DFT results

regular As-As bond with added NH near the interface of Al2O3 on As-terminated GaAs(001), interface 1 (Al₂O₃ on the upper As-terminated GaAs(001) face), 1.0 Å into the GaAs; TASK (remark: one site in one model; shallow levels aren't counted; a lower structure may be missing; the passivant doesn't stay bonded at the defect; includes a wider rearrangement of the stack); thermodynamically stable charge state for EF at the GaAs valence band maximum: -1 e; favored charge state under n-type-limit conditions, EF = EC of GaAs: -2 e